| formula | case | theory | remark | result |
|---|---|---|---|---|
| SiO<sub>2</sub> layer on Si(001) (model no. 3) | Si dangling bond (backed by three Si, a centre of the Pb family) with added OH near the interface, 0.9 Å deep in Si, measured from interface 1 | r2SCAN | one site in one model; one charge is only metastable; a lower structure may be missing; the passivant also bonds to other atoms; includes a wider rearrangement of the stack; its rebonding leaves an atom further out short of a bond; its depth differs with its charge; the same calculation in HSE06 missed its lab check | +1/0 trap level above the silicon valence band edge -1.57 eV |
| interstitial O near the interfaces of the ZrO<sub>2</sub>/SiO<sub>2</sub> stack on Si(001) | 0.2 Å into the amorphous SiO2 from interface 3, the second interface of SiO2 with ZrO2, bonded to 1 O + 2 Zr at charge 0, bonded to 2 Zr at charge -2 | HISS | one site in one model; one charge is only metastable; the defect moves or rebonds away from this site; not converged with the cell's size; its depth differs with its charge; the same calculation in HSE06 missed its lab check | 0/-2 trap level above the silicon valence band edge -0.65 eV; -1/-2 trap level above the silicon valence band edge -1.33 eV |
| near-interfacial V_O (H added) in Si<sub>4</sub>O<sub>5</sub>N<sub>2</sub>/Si(001) | 0.6 Å from interface 1 on the amorphous Si<sub>4</sub>O<sub>5</sub>N<sub>2</sub> side | r2SCAN | one site in one model; the same calculation in HSE06 missed its lab check | +1/0 trap level above the silicon valence band edge 0.09 eV; 0/-1 trap level above the silicon valence band edge 0.31 eV |
| O interstitial close to the Si(001)/Si<sub>2</sub>N<sub>2</sub>O interface | depth 0.3 Å in Si (interface 2), bonded to 2 Si in charge state 0 and to 2 Si in charge state -2 | HISS | one site in one model; a metastable level in HSE06; its rebonding leaves an atom further out short of a bond; the defect moves or rebonds away from this site; the same calculation in HSE06 missed its lab check | -1/-2 trap level above the silicon valence band edge 0.75 eV |
| an N vacancy near the interface of Si3N4 on Si(111) | 3.6 Å into the amorphous Si3N4 from interface 2, at a site bonded to 3 Si | r2SCAN | one site in one model; one charge is only metastable; includes a wider rearrangement of the stack; its rebonding leaves an atom further out short of a bond; not converged with the cell's size; the same calculation in HSE06 missed its lab check | +1/-1 trap level above the silicon valence band edge 0.87 eV |
| near-interfacial V_Si center in a HfO<sub>2</sub>-on-Si(001) stack | 1.6 Å into the Si from interface 2, the lower (001) face of Si against HfO2, at a site bonded to 4 Si | HISS | one site in one model; a metastable level in HSE06; a nearby site is lower; a lower state of another sort isn't counted; includes a wider rearrangement of the stack; not converged with the cell's size; a charge may be bound only by the small cell; the same calculation in HSE06 missed its lab check | 0/-1 trap level above the silicon valence band edge 0.48 eV |
| a Si dangling bond (backed by two Si and one O) with added S near the interface of HfO2/SiO2 on Si(001) | 0.6 Å into the Si from interface 1, the upper (001) face of Si against SiO2 | HISS | one site in one model; a lower structure may be missing; the passivant also bonds to other atoms; its rebonding leaves an atom further out short of a bond; the same calculation in HSE06 missed its lab check | 0/-1 trap level above the silicon valence band edge 0.72 eV |